Simulation summary

Task: estimate the GGA-PBEsol result for Mg diffusion along the Σ19 (331)[1-10] symmetric tilt grain boundary in fcc Al (remark: the same calculation in r2SCAN missed its lab check; may depend on the cell's width).
Answer: migration barrier of the Mg interstitial or interstitialcy (along [1-10]) 0.81 eV and migration barrier of the Mg interstitial or interstitialcy (along [11-6]) 0.99 eV